Calculated properties

Ge2MgO8Rh2 [#44] by r2SCAN+U => lattice thermal conductivity along a at 300 K by the Boltzmann equation in r2SCAN+U 31.10 W/(m K), lattice thermal conductivity along b at 300 K by the Boltzmann equation in r2SCAN+U 29.15 W/(m K), lattice thermal conductivity along c at 300 K by the Boltzmann equation in r2SCAN+U 32.67 W/(m K), lattice thermal conductivity in its best direction at 300 K by the Boltzmann equation in r2SCAN+U 32.67 W/(m K), free path beyond which half of the heat is carried at 300 K by the Boltzmann equation in r2SCAN+U 203.8 nm, mean lattice thermal conductivity with one isotope of each element at 300 K by the Boltzmann equation in r2SCAN+U 31.49 W/(m K)
GaO9V3 [#12] by r2SCAN+U => net magnetic moment 0.00 μB per atom
Hf3KTe6 [#12] by r2SCAN => density 6.02 g/cm³, energy above competing phases -11 meV/atom, cohesive energy 4.43 eV/atom, states at Fermi level 0.35 per eV per atom
Hg3BeSe4 [I-42m] by HSEsol => calculated band gap 0.75 eV